DFT results

Compound & Space group & System & Functional & Remark & Surface energy [J/m2] \\
\hline
CoPdNi$_{2}$ & P4/mmm & (110) face, 7.3 Å film & DFT-HSE06 & doubtful: it includes the strain energy of another functional's geometry & 1.01 \\
Hg$_{3}$STe$_{2}$ & I-4m2 & (100) face, 4.5 Å film & DFT-r2SCAN & - & 0.13 \\
ordered ZnS$_{0.2}$Se$_{0.4}$Te$_{0.4}$ & Cm & (010) face, 8.2 Å film & SOGGA & doubtful: it includes the strain energy of another functional's geometry & 0.35 \\
MgPd2Ag6 & C2/m & (001) surface, 18.0 Å film & DFT-PBEsol & - & 1.27 \\
YSc$_{4}$AlN$_{6}$ & C2/m & (100) face, 9.5 Å film & DFT-HSE06 & doubtful: it includes the strain energy of another functional's geometry & 2.74 \\
ZrPd2Ag & P4/mmm & (110) surface, 9.7 Å film & SevenNet-0 (machine-learned potential) & - & 1.01 \\
Cu$_{5}$In & P-62m & (10-10) face, 4.0 Å film & SG4 & doubtful: it includes the strain energy of another functional's geometry & 1.74 \\
Zr3PtN & Cmcm & (110) surface, 9.6 Å film & DFT-PBEsol & - & 2.18 \\
TiVC & I4$_{1}$md & (110) face, 6.4 Å film & mBEEF & doubtful: it includes the strain energy of another functional's geometry & 2.08 \\
Ti$_{3}$CuAl$_{2}$ & P2/m & (001) face, 20.5 Å film & EAM (force field) & - & 1.25 \\
Ca$_{2}$CdSb$_{2}$ & Pnma & (110) face, 7.7 Å film & DFT-HSE06 & - & 0.77 \\
ScAuIn & P6$_{3}$/mmc & (10-10) face, 12.4 Å film & SOGGA & doubtful: it includes the strain energy of another functional's geometry & 1.48 \\
Ni$_{2}$Cu$_{3}$Al$_{3}$ & P-62m & (10-10) face, 11.2 Å film & HSEsol & doubtful: it includes the strain energy of another functional's geometry & 2.23 \\
TaNiGa & P-6m2 & (11-20) face, 8.2 Å film & DFT-PBEsol & - & 2.34 \\
CdSnS$_{2}$ & P6$_{3}$mc & (11-20) face, 6.0 Å film & r2SCAN+SOC & doubtful: it includes the strain energy of another functional's geometry & 0.25 \\
Sc2CuGe2 & C2/m & (010) surface, 6.0 Å film & DFT-HSE06 & doubtful: it includes the strain energy of another functional's geometry & 1.63 \\
ScRuIn & P-62m & (10-10) face, 10.9 Å film & DFT (LDA) & doubtful: it includes the strain energy of another functional's geometry & 1.71 \\
Au$_{4}$Zn & R-3m & (10-11) face, 7.5 Å film & DFT-PBEsol & - & 1.02 \\
LuScO$_{2}$ & R-3m & (11-20) face, 5.2 Å film & DFT-PBEsol & - & 1.27 \\
Pd$_{2}$Cu$_{7}$ & P-31m & (11-20) face, 9.0 Å film & BEEF-vdW & doubtful: it includes the strain energy of another functional's geometry & 1.41 \\
Pb$_{2}$CdSSe$_{2}$ & I4mm & (100) face, 8.4 Å film & DFT-r2SCAN & - & 0.24 \\
Ca$_{6}$O$_{5}$F & C2/m & (010) face, 5.1 Å film & r2SCAN+D3(BJ) & - & 1.87 \\
V$_{3}$WCr & C2/m & (001) face, 17.5 Å film & PET-OMat-S (machine-learned potential) & - & 2.83 \\
CsClF$_{6}$ & R-3m & (11-20) face, 5.7 Å film & SG4 & doubtful: it includes the strain energy of another functional's geometry & 0.04 \\
ScMoC2 & P63/mmc & (11-20) surface, 4.7 Å film & DFT-r2SCAN & - & 2.77 \\
NaBGeO$_{4}$ & I-4 & (100) face, 9.6 Å film & mBEEF & doubtful: it includes the strain energy of another functional's geometry & 1.52 \\
TiBi$_{4}$ & P4/mcc & (101) face, 8.9 Å film & DFT-PBEsol & - & 0.59 \\
TiCoNi4Al4 & Cm & (010) surface, 6.1 Å film & SevenNet-l3i5 (machine-learned potential) & - & 1.60 \\
RuCoCu$_{2}$ & P4/mmm & (110) face, 5.3 Å film & DFT-r2SCAN & doubtful: the cell isn't fully relaxed & 2.12 \\
Rb$_{2}$AgBiCl$_{6}$ & I4/m & (100) face, 7.3 Å film & PET-OMAD-S (machine-learned potential) & - & 0.18 \\
YRhGe & Pnma & (110) face, 5.4 Å film & HISS & doubtful: it includes the strain energy of another functional's geometry & 1.72 \\
CoCu5Al & I4mm & (100) surface, 3.9 Å film & DFT-PBEsol & - & 1.90 \\